First-principles data

Compound  System  Method  Remark  O 1s binding energy shift without final-state effects, relative to the O average in the defect-free film [eV]  Initial-state O 1s core-level shift (CLS) from the same atom's binding energy in the pristine structure [eV]
indium gallium oxide (amorphous, 2 In per 1 Ga)  O atom (bonded to 1 In and 3 Ga; to 1 In and 2 Ga without the defect; 1.59 Å from the defect) at an O vacancy (charge +2; the missing O was bonded to 2 In and 2 Ga; nearest metals In at 1.8 Å, Ga at 2.1 Å, In at 2.2 Å, Ga at 2.6 Å and Ga at 3.4 Å)  r²SCAN  not checked against measurements; a learned potential made the glass; includes a lasting rearrangement of the glass; without the cell's charged background, about 0.2 eV higher per unit of positive charge; with the core hole its sign may differ  0.51  0.35
indium zinc oxide (amorphous, 1 In per 3 Zn)  O atom (bonded to 2 In and 2 Zn; 2.01 Å from the defect) at an O vacancy holding two H (charge +2; as one H on metal and a hydroxyl; the missing O was bonded to 3 In and 1 Zn; nearest metals Zn at 1.7 Å, In at 2.0 Å, In at 2.6 Å, In at 3.0 Å and In at 3.6 Å)  r²SCAN  not checked against measurements; a learned potential made the glass; without the cell's charged background, about 0.2 eV higher per unit of positive charge; with the core hole its sign may differ  0.36  0.60
amorphous In-Ga-Zn oxide (In:Ga:Zn = 2:1:2)  O atom (bonded to 2 In and 2 Zn; 2.96 Å from the defect) at an O vacancy holding one H (charge +1; as H on metal; the missing O was bonded to 1 Ga and 3 Zn; nearest metals Zn at 2.0 Å, Zn at 2.2 Å, Ga at 2.3 Å, Zn at 2.7 Å and Zn at 3.3 Å)  r²SCAN  not checked against measurements; a learned potential made the glass; without the cell's charged background, about 0.2 eV higher per unit of positive charge; with the core hole its sign may differ  -0.66  -0.03
indium gallium oxide (amorphous, 1 In per 5 Ga)  O atom (bonded to 3 Ga; 2.92 Å from the defect) at interstitial H (charge +1; as a hydroxyl; nearest metals Ga at 2.5 Å, Ga at 2.6 Å, In at 2.8 Å, Ga at 2.8 Å and Ga at 2.8 Å)  r²SCAN  not checked against measurements; a learned potential made the glass; includes a lasting rearrangement of the glass; without the cell's charged background, about 0.2 eV higher per unit of positive charge; with the core hole its sign may differ  0.13  -0.02
gallium zinc oxide (amorphous, 1 Ga per 5 Zn)  O atom (bonded to 4 Zn; 3.82 Å from the defect) at interstitial H (charge -1; as a hydroxyl; nearest metals Zn at 2.2 Å, Zn at 2.4 Å, Zn at 2.4 Å, Zn at 2.4 Å and Zn at 2.8 Å)  r²SCAN  not checked against measurements; a learned potential made the glass; it may ionize in a larger cell; metals trap two of the electrons, and in HSE06 such forms are almost never as stable as charge +1; includes a lasting rearrangement of the glass; without the cell's charged background, about 0.2 eV higher per unit of positive charge; with the core hole its sign may differ  -0.02  0.15
amorphous multicomponent oxide with In, Ga and Zn cations in a mole ratio of 2:3:1  O atom (bonded to 2 Ga and 1 Zn; 2.69 Å from the defect) at an O vacancy holding one H (charge -1; as H on metal; the missing O was bonded to 2 In and 1 Ga; nearest metals In at 1.6 Å, Ga at 2.4 Å, In at 2.4 Å, Ga at 2.8 Å and Zn at 3.1 Å)  r²SCAN  not checked against measurements; a learned potential made the glass; metals trap two of the electrons, and in HSE06 such forms are almost never as stable as charge +1; without the cell's charged background, about 0.2 eV higher per unit of positive charge; with the core hole its sign may differ  -0.05  -0.09
amorphous multicomponent oxide with In, Ga and Zn cations in a mole ratio of 1:3:6  O atom (bonded to 4 Zn; 3.20 Å from the defect) at interstitial H (charge +1; as a hydroxyl; nearest metals Zn at 2.3 Å, Zn at 2.4 Å, Zn at 2.8 Å, Zn at 2.9 Å and In at 2.9 Å)  r²SCAN  not checked against measurements; a learned potential made the glass; without the cell's charged background, about 0.2 eV higher per unit of positive charge; with the core hole its sign may differ  0.18  0.07
amorphous multicomponent oxide with In, Ga and Zn cations in a mole ratio of 5:1:6  O atom (bonded to 3 In and 1 Ga; 3.04 Å from the defect) at an O vacancy (charge +2; the missing O was bonded to 3 In; nearest metals In at 2.1 Å, In at 2.3 Å, In at 2.4 Å, In at 3.0 Å and In at 3.2 Å)  r²SCAN  not checked against measurements; a learned potential made the glass; without the cell's charged background, about 0.2 eV higher per unit of positive charge; with the core hole its sign may differ  0.17  -0.23
amorphous Ga-Zn oxide (Ga:Zn = 2:1)  O atom (bonded to 2 Ga and 1 Zn; 3.26 Å from the defect) at an O vacancy (charge +2; the missing O was bonded to 2 Ga and 1 Zn; nearest metals Ga at 1.9 Å, Ga at 2.0 Å, Zn at 2.0 Å, Zn at 3.2 Å and Ga at 3.3 Å)  r²SCAN  not checked against measurements; a learned potential made the glass; includes a lasting rearrangement of the glass; without the cell's charged background, about 0.2 eV higher per unit of positive charge; with the core hole its sign may differ  -0.39  -0.15
indium gallium oxide (amorphous, 1 In per 2 Ga)  O atom (of a hydroxyl; neighbours Ga at 1.96 Å (which has 5 O), In at 2.17 Å (6 O), In at 2.64 Å (7 O); H at 1.000 Å; 1.0 Å from the defect) at an O vacancy holding two H (charge +2; as one H on metal and a hydroxyl; the missing O was bonded to 1 In and 2 Ga; nearest metals Ga at 1.9 Å, In at 2.2 Å, Ga at 2.5 Å, Ga at 2.8 Å and Ga at 3.6 Å)  r²SCAN  not checked against measurements; a learned potential made the glass; without the cell's charged background, about 0.2 eV higher per unit of positive charge; with the core hole its sign may differ  0.39  1.19
gallium zinc oxide (amorphous, 5 Ga per 1 Zn)  O atom (neighbours Ga at 1.84 Å (which has 4 O), Ga at 1.92 Å (4 O), Ga at 1.93 Å (4 O); 2.0 Å from the defect) at an O vacancy holding one H (charge +1; as H on metal; the missing O was bonded to 3 Ga; nearest metals Ga at 1.9 Å, Ga at 2.0 Å, Ga at 2.3 Å, Ga at 3.4 Å and Ga at 3.4 Å)  r²SCAN  not checked against measurements; a learned potential made the glass; without the cell's charged background, about 0.2 eV higher per unit of positive charge; with the core hole its sign may differ  0.61  0.84
indium zinc oxide (amorphous, 2 In per 1 Zn)  O atom (bonded to 3 In and 1 Zn; 3.96 Å from the defect) at interstitial H (charge -1; as a hydroxyl; nearest metals Zn at 2.4 Å, Zn at 2.5 Å, In at 2.7 Å, In at 2.8 Å and In at 3.0 Å)  r²SCAN  not checked against measurements; a learned potential made the glass; metals trap two of the electrons, and in HSE06 such forms are almost never as stable as charge +1; includes a lasting rearrangement of the glass; without the cell's charged background, about 0.2 eV higher per unit of positive charge; with the core hole its sign may differ  -0.26  0.06